[r2SCAN] Sb2AsPSe8, atomically thin sheet: IP = 5.48 eV
[PBE] GeSi5C6 (P3m1), -3% biaxial strain in the (0001) plane: mean atomic volume = 10.2 Å³ per atom
[SCAN] tetragonal PtTe (P42/mmc): formation enthalpy = -0.40 eV per atom
[revTPSS] Ge2ZrTiO6 (I4mm): directional harmonic mean hole mass ⟨1/mh*⟩⁻¹ = 0.593 m0
[PBEsol] CoNi2Mn (P2/m): mean atomic volume = 10.7 Å³ per atom
[PBE] rhombohedral CrVO3 (R32): maximum spin magnetic moment on a single atom = 2.571 μB
[PBEsol] ZnGeSe3, sheet (remark: doubtful): WF = 6.13 eV
[PBEsol] monoclinic antimony arsenide (SbAs) (C2): density = 6.292 g/cm³, mean nearest-neighbour distance = 2.650 Å, a-axis lattice constant = 8.649 Å, length of lattice vector b = 8.132 Å, cell parameter along the c axis = 5.928 Å, conventional unit-cell parameter β = 95.07 °; vs observed: SbAs (allemontite, R-3m): density = 6 g/cm³